Simulation summary

AlAsSZn [R3m] was studied in DD-r2SCANH with spin-orbit coupling, where its calculated energy gap equals 2.5 eV.
Within r2SCAN+rVV10, CLaMn [P4/nmm] is found to have a transport spin polarization of -23 %, an rms group velocity of electrons at the Fermi energy of 3.18 10⁵ m/s, a minimum plasma frequency over all directions of 2.42 eV, a ρλ product of 16.4 10⁻¹⁶ Ω m², a resistivity × electron MFP, best axis of 13.8 10⁻¹⁶ Ω m² and a ρ_0λ along the worst transport axis of 26.7 10⁻¹⁶ Ω m².